DFT results

At the GGA-PBEsol level, a neutral aluminum antisite on the germanium site (Al_Ge) in cubic Co2AlGe (space group Fm-3m, No. 225) (32-site supercell, all Δμ = 0 relative to the elemental phases) shows a defect formation energy of -1.04 eV.

According to r²SCAN, a neutral lead monovacancy (V_Pb) (site 1 of 3) in trigonal Pb3TiSn2O9 (space group P3m1, No. 156) (30-site supercell, all Δμ = 0 relative to the elemental phases) has a defect formation energy of 5.52 eV.